Calculated properties

formula & symmetry & system & method & remark & result \\
\hline
amorphous InGaZnO4 (cooled at 270 K/ps) & - & H atom (neighbours Ga at 1.64 Å (which has 3 O), Zn at 1.77 Å (3 O); nearest O at 2.69 and 2.74 Å) at an O vacancy holding two H (charge +2; as one H on metal and a hydroxyl; the missing O was bonded to 2 Ga and 1 Zn; nearest metals Ga at 1.8 Å, Zn at 1.9 Å, Ga at 2.4 Å, In at 2.8 Å and Zn at 3.6 Å) & LAK on r2SCAN geometries & such values missed their lab check, which had only other elements; a learned potential made the glass; includes a lasting rearrangement of the glass & quadrupolar coupling C_Q(²H) 0.074 MHz; asymmetry η$_{Q}$ of the quadrupole coupling tensor 0.32 \\
Al7BN8 & Cm & vanadium (V, which isn't a vacancy) on Al's site, an ordered alloy, on the 4b site with 4 N neighbours at a mean 1.90 Å & DD-RSH-CAM & less sure for a partly filled d or f shell; a charge may not be stable; this method missed its lab check & (+2/+1) thermodynamic transition level above the valence band edge 2.18 eV; (+2/+1) thermodynamic transition level below the conduction band edge 3.74 eV; (+1/0) thermodynamic transition level above the valence band edge 2.33 eV; (+1/0) thermodynamic transition level below the conduction band edge 3.59 eV \\
gaseous ZrF4(NHMe2) & - & name: (dimethylamine)tetrafluorozirconium & B2GP-PLYP-D3(BJ)//ωB97X-D3(BJ) & not checked against measurements; the ion is at best metastable & anion VDE 0.90 eV \\
PtLa & Cmcm & (100) top surface, current in that plane and perpendicular to [001], single crystal with fully diffuse surfaces & r2SCAN + a Boltzmann size-effect model & not checked against measurements; its bulk resistivity comes from a calculation that missed its lab check & 295 K resistivity of a 5 nm-thick film 36.1 μΩ cm; 295 K resistivity of a 10 nm-thick film 30.6 μΩ cm; 295 K resistivity of a 20 nm-thick film 27.7 μΩ cm \\
hydroxylated α-Al2O3(0001), with 15.3 bridging OH per nm² & - & reaction O-H* + Zr(NEtMe)4 → O-Zr(NEtMe)3* + HNEtMe (first ligand exchange), 1.37 nm² cell & ωB97M-V//r2SCAN+rVV10 & r2SCAN+rVV10 missed its lab check on barriers; includes a rearrangement after desorption & ΔE‡_overall, largest rise from any state to a subsequent one, desorption step included 0.50 eV \\
bare C54-TiSi2(001) & - & pyridine adsorbed, 1.57 nm² cell, gas at 10 Pa & transition-state theory on optB88-vdW//r2SCAN+rVV10 & not checked against measurements; the slab has a lower form & log10 of the equilibrium fractional coverage of the molecular (non-dissociated) precursor state at 250 °C, ignoring its reactions -0.4 \\
bare (110) face of NiAl & - & C atom (bonded to H and 2 C, and to Ni of the surface) of intact adsorbed MgCp2, coverage 1.08 per nm² & RPBE ΔSCF on r2SCAN+rVV10 geometries & not checked against measurements; partly dissociated, with a bond stretched by over 18% & core-level C 1s binding-energy shift (relative to C bonded to H, 2 C and Mg in gaseous MgCp2, after adding the adsorbate-free surface's work function) -1.24 eV \\
Si substituting for Cu at the metastable Σ5 (310)[001] symmetric tilt grain boundary in θ-CuAl$_{2}$ & - & substituting on the most compressed Cu site, one solute atom per 0.91 nm² & DFT-r2SCAN & not checked against measurements & segregation energy relative to a substitutional site in bulk CuAl$_{2}$ (negative = favorable segregation) 0.05 eV \\
gas-phase dissociative ionization e⁻ + MgMe(NH2) → MgMe + NH2⁺ + 2 e⁻ & - & - & r2SCAN-D4//ωB97X-D3(BJ) & not checked against measurements & thermochemical threshold at 0 K 14.45 eV \\
amorphous phase of Hf$_{2}$Si$_{2}$O$_{5}$N$_{2}$ & - & reaction Hf-O + H2O → Hf-OH + H-O of one molecule with one Hf-O bond, at one 2.11 Å bond picked as typical, with the attacked Hf bonded to 4 O and 2 N, and the leaving O to 1 Si and 2 Hf at angles of 97° and 100° to the bond & rev-vdW-DF2 on r2SCAN+rVV10 geometries & not checked against measurements; a learned potential made the glass; other bonds change too; the search is unsure in glasses with a metal & energy of the pre-reaction complex relative to the gas-phase molecule and the bare glass -0.32 eV \\
La$_{3}$Te$_{4}$ & I$\bar{4}$3d & r2SCAN structure & r2SCAN + SOC + Boltzmann transport with a constant mean free path & the same calculation in r2SCAN missed its lab check; without dispersion, so weakly bound layers or chains may lie too far apart & Hall carrier density at 295 K from the absolute value of the average Hall coefficient 0.472 ×10²² cm⁻³; Hall mobility μ$_{H}$ at 295 K per nanometer of mean free path 4.46 cm²/(V s) \\
non-crystalline Si$_{3}$N$_{4}$ with 4.3 surface NH$_{2}$ and 4.3 surface NH per square nanometer & - & reaction Si(OH)(OtBu)3 → C12H27O4Si* + H* (by O-H scission, opening one of the surface's Si-N bonds; Si(OH)(OtBu)3 = tris(tert-butoxy)(hydroxy)silane), 1.16 nm² cell & optB88-vdW//r2SCAN+rVV10 & r2SCAN+rVV10 missed its lab check on barriers; a lower path may exist; crowded by its periodic images; its edge-sharing tetrahedra may be unusually reactive; one patch of a glass that a learned potential made; the slab has a lower form & activation energy from the adsorbed state 0.82 eV; apparent barrier (transition state vs. separated reactants) -0.87 eV \\
amorphous Si4O5N2 & - & one CH4 molecule, at one cell's bottleneck, in a ring of 6 Si, 1 N and 5 O atoms, centred 1.97 Å from the nearest atom of the undisturbed glass, closest contact H to N 2.04 Å, at the transition state & r2SCAN+rVV10 & a learned potential made the glass & maximum guest harmonic frequency in the frozen-host approximation 3360 cm⁻¹; harmonic vibrational frequency of the guest's 2nd highest mode with the glass atoms frozen 3310 cm⁻¹; harmonic wavenumber ν̃ of the 3rd highest guest mode in a rigid glass matrix 3240 cm⁻¹; 4th highest harmonic frequency of the guest (host atoms fixed) 3130 cm⁻¹; 5th highest harmonic frequency of the guest (host atoms fixed) 1650 cm⁻¹; 6th highest harmonic frequency of the guest (host atoms fixed) 1520 cm⁻¹ \\
rhodium (Rh) & Fm$\bar{3}$m & vacancy-mediated Si diffusion, on Rh's site, paired with a vacancy of Rh & RPBE on r2SCAN geometries & the same calculation in r2SCAN missed its lab check on differences between solutes & activation energy of diffusion with equilibrium vacancies 2.63 eV; activation energy for diffusion with a frozen-in vacancy concentration 0.88 eV \\
single Ir atom on free-standing graphene with a mono-H-terminated divacancy (4 rim atoms, one H each) & - & - & r2SCAN+rVV10 & not checked against measurements; a trap on the path costs more to leave; leaving the opening costs more & through-sheet diffusion barrier from where the atom lands 1.28 eV \\
single gas-phase pair of neutral Mg and K atoms & - & lowest electronic state found, relative to the separate atoms & scalar-relativistic Hartree-Fock & not checked against measurements & energy relative to the separated atoms at R = 0.9 Å 104.0 eV; energy relative to the separated atoms at R = 1 Å 74.92 eV; energy relative to the separated atoms at R = 1.1 Å 53.49 eV; energy relative to the separated atoms at R = 1.2 Å 37.81 eV; energy relative to the separated atoms at R = 1.3 Å 26.82 eV; energy relative to the separated atoms at R = 1.4 Å 19.31 eV \\
single gas-phase pair of neutral Ni and In atoms & - & lowest electronic state found, the interaction energy over the bare nuclei's repulsion & scalar-relativistic r2SCAN & not checked against measurements & screening function Φ(R = 1.3 Å) 0.00252; screening function Φ(R = 1.4 Å) 0.00168; screening function Φ(R = 1.5 Å) 0.00108; screening function Φ(R = 1.6 Å) 0.000665; screening function Φ(R = 1.8 Å) 0.000174; screening function Φ(R = 2 Å) -5.42e-05 \\
the gas-phase dissociative electron attachment e⁻ + TaI → Ta + I⁻ & - & - & B2GP-PLYP-D3(BJ)//ωB97X-D3(BJ) & not checked against measurements; includes a large, rough spin-orbit shift; a ground state's spin is unsure; an atom's spin-orbit lowering may be too small & thermochemical threshold at 0 K -0.42 eV \\
Ba-doped polar orthorhombic HfO$_{2}$ (Pca2₁) with Ba on 3.12% of cation sites and charge-compensating vacancies on 1.56% of O sites & - & (111) film at -2% biaxial strain, one quasi-random Hf31BaO63 cell, single domain, axis 1 the long one and 3 along the polarization as counted from fluorite & r2SCAN+rVV10 & not checked against measurements & second-order elastic constant C11 435 GPa; second-order elastic constant C22 390 GPa; second-order elastic constant C33 378 GPa; second-order elastic constant C23 129 GPa; second-order elastic constant C13 134 GPa; second-order elastic constant C12 172 GPa \\
low-cristobalite SiO$_{2}$(101) with 4.9 single silanol groups per square nanometre & - & reaction O-SiMe3* + InMe3 → O-InMe2* + SiMe4 (inhibitor's displacement; following O-H* + SiMe3(NMe2) → O-SiMe3* + HNMe2; the grafted Si is bonded to one O of the surface), 1.63 nm² cell & HSE06-D3(BJ)//r2SCAN+rVV10 & not checked against measurements & activation barrier relative to the adsorbed state 2.30 eV; apparent activation energy (TS relative to the separated reactants) 1.31 eV; E$_{a}$,rev (from adsorbed products) 2.02 eV; ΔE‡_overall, largest rise from any state to a subsequent one, desorption step included 2.30 eV \\
SOCl$_{2}$ adsorption complex on clean Ru(0001) & - & coverage 0.99 per nm², reacted: split into SO (on Ru) and 2 × Cl (on Ru), 2 S-Cl bonds opened & r2SCAN+rVV10 & - & shortest Cl_ads–Ru_surf bond distance 2.45 Å; shortest S_ads–Ru_surf bond distance 2.31 Å; shortest O_ads–Ru_surf bond distance 2.05 Å \\
a-Si$_{2}$N$_{2}$O with NH$_{2}$, OH and NH surface densities of 1.7, 3.4 and 3.4 nm⁻² & - & reaction O-[C3H9Si]* + HfCl4 → O-HfCl3* + [C3H9Si]Cl at a full inhibitor layer of (dimethylamino)trimethylsilane (bound by SiMe3(NMe2) + H* → SiC3H9* + C2H7N; 2.5 per nm²), 1.18 nm² cell & r2SCAN+rVV10 & not checked against measurements; its edge-sharing tetrahedra may be unusually reactive; one patch of a glass that a learned potential made; the slab has a lower form & apparent barrier (transition state vs. separated reactants) 1.40 eV; activation energy from the adsorbed state 1.95 eV; E(adsorbed products) − E(separated reactants) 0.28 eV; net reaction energy with reactants and products at infinite separation 0.82 eV \\
reaction CH* → C* + H* on Si-terminated CoSi$_{2}$(111) & - & - & rev-vdW-DF2 & the surface itself rearranges & carbon-hydrogen distance in the activated complex (bond being broken) 1.63 Å; magnitude of the imaginary vibrational wavenumber at the saddle point, slab kept rigid 838 cm⁻¹; q$_{ads}$(TS), net Bader charge -1.52 e; ΔZPE‡ (forward) -0.16 eV \\
single substitutional W impurity in the surface plane of Mo(111) & - & - & RPBE on rescaled rev-vdW-DF2 geometries & the same calculation in rev-vdW-DF2 missed its lab check on pure metals & energy to replace one molybdenum atom with tungsten using the elemental solids as reservoirs 0.43 eV; segregation energy E$_{seg}$ with respect to the same type of site at a depth of 5.2 Å (negative if this site is favoured) 0.41 eV \\
bare Ru(0001) vs. methylated a-SiO$_{2}$ as a SiOCH model (2.8 nm⁻² Si-CH$_{3}$, 1.4 nm⁻² OH) & - & initial uptake of RuO4 after the inhibitor C6H6 (100 Pa; a full layer wherever it stays), precursor at 10 Pa & transition-state theory on optB88-vdW//r2SCAN+rVV10 (no better than guessing on published processes) & r2SCAN+rVV10 missed its lab check on sticking probabilities; first steps on ideal surfaces, not a film's selectivity; one patch of a glass that a learned potential made; the slab may have a lower form; this approach missed its lab check on selectivity; uptake on Ru(0001) may be too high; uptake on SiOCH may be too low & log10[uptake rate on Ru(0001) / uptake rate on SiOCH] at 150 °C 12.0 \\
a-InGaZnO (In:Ga:Zn = 4:1:1) & - & In atom (bonded to 5 O; 3.96 Å from the defect) at interstitial H (charge -1; as H on metal; nearest metals In at 1.7 Å, In at 2.1 Å, In at 3.1 Å, Ga at 3.2 Å and Ga at 3.4 Å) & DFT-r2SCAN & such values missed their lab check, which had only other elements; a learned potential made the glass; usually not the lowest form at this charge & C_Q(¹¹⁵In) -224 MHz; asymmetry η$_{Q}$ of the quadrupole coupling tensor 0.48 \\
Zn-site-doped ZnO (P63mc, [Hf]/([Hf]+[Zn]) = 2.78%, N_Hf = 1.2×10²¹ cm⁻³) & - & periodic array of neutral dopants, at the undoped r2SCAN lattice, no spin-orbit coupling & DFT-r2SCAN & the same calculation in HSE06 missed its lab check & Fermi energy E$_{F}$ above the valence-band maximum (VBM) 2.821 eV; upward shift of the absorption onset energy 1.802 eV; electron conductivity effective mass 0.572 m_0; unscreened plasma frequency 2.38 eV \\
second transition state in the aqueous cleavage of the Si-O bond of Si(OH)3-OGe(OH)3 (a cluster model of SiGe's oxide) by H3PO4 & - & 3 further explicit waters, etchant at 1 mol/L, associative path; at this point: Si-O breaks and H transfer & B3LYP-D4/C-PCM & - & r(Si–O_leaving) 1.920 Å; abs(ν$_{imag}$) 629 cm⁻¹ \\
hexagonal lanthanum oxide & P$\bar{3}$m1 & Mn$_\text{La}$ defect, net spin 2 μB at charge +4 and 1 μB at charge +3 & DFT-r2SCAN & the spin is unsure; may be a broken-symmetry spin state; one charge would lose its carrier to a band; the host also self-traps holes; from an extrapolated curve; such barriers missed their lab check, and real ones can be far lower & nonradiative hole capture barrier in the Marcus approximation, charge state +3 before capture 0.30 eV \\
adsorbed TiHBr$_{3}$ + adsorbed H → adsorbed TiBr$_{3}$ + adsorbed H$_{2}$ on Al-terminated Al$_{3}$Ti(110) & - & - & harmonic transition-state theory on rev-vdW-DF2 & this method missed its lab check on barriers; the program warned about an electronic state; the saddle is only one stage's, and another may be higher; DFT didn't follow the whole path & base-10 logarithm of the per-site reverse rate constant in s⁻¹ at 300 °C and unit coverages 6.8 \\
near-interfacial V_O center in the Al$_{2}$O$_{3}$ (amorphous)/β-Ga$_{2}$O$_{3}$($\bar{2}$01) stack & - & 0.7 Å into the amorphous Al2O3 from interface 2, total charge 0, reaction: the O vacancy + H2 → 2 H on its cations & DFT-HSE06 & one path at one site in one model; not checked against measurements & forward activation energy 0.31 eV; E$_{a}$,rev 1.88 eV; total-energy change from initial to final state -1.58 eV \\
amorphous HfO$_{2}$ with 6.7×10¹⁴ OH/cm² & - & tricarbonyl(trimethylenemethane)ruthenium adsorbed on a full inhibitor layer of butylphosphonic acid (bound by BuPO3H2 + OH* → PC4H10O3* + H2O; 3.3 per nm²), 1.19 nm² cell, gas at 10 Pa & transition-state theory on optB88-vdW//r2SCAN+rVV10 & not checked against measurements; one patch of a glass that a learned potential made; with estimated vibrations & log10 of the equilibrium fractional coverage of the molecular (non-dissociated) precursor state at 250 °C, ignoring its reactions -7.1 \\